DFT results

ωB97M-V//ωB97X-D3(BJ) predicts that the gas-phase DEA pathway from Nb(NH2)2 to the fragment anion NH2⁻ and its neutral counterpart Nb(NH2) (remark: not checked against measurements) has a thermochemical threshold energy at 0 K of 3.34 eV. CCSD(T)//ωB97X-D3(BJ) gives the gas-phase ion-pair formation e⁻ + BHMeCl → BHMe⁺ + Cl⁻ + e⁻ (remark: not checked against measurements) a thermochemical threshold energy at 0 K of 8.78 eV. LAK + defect scattering theory predicts that Pt on Rh's site in Rh (space group Fm-3m) (remark: spin-orbit coupling would change it) has a residual resistivity in the dilute limit of 0.178 μΩ cm per at.%. optB88-vdW//rev-vdW-DF2 gives the reaction CH2NH2* → CH2NH* + H* on Ru(0001) (remark: the same calculation in rev-vdW-DF2 missed its lab check) an activation barrier from the adsorbed reactant of 1.09 eV.